Computed values

Formula & System & Theory & Zero-phonon line for hole capture in charge state +1 [eV] & Relaxation energy for hole capture in charge state +1 [eV] & Mean phonon energy E_ph for capture of a hole by the +1 charge state [meV] & S (Huang–Rhys, lower bound) for h⁺ capture at q = +1 & Classical energy barrier for hole capture by multiphonon emission at charge +1 [eV] & Peak photon energy emitted if hole capture by the +1 charge state is radiative [eV] \\
\hline
sphalerite (ZnS) & Hf incorporated on the Zn sublattice (HfZn) & DD-RSH-CAM & 2.56 & 0.39 & 39 & 10.0 & 3.04 & 2.17 \\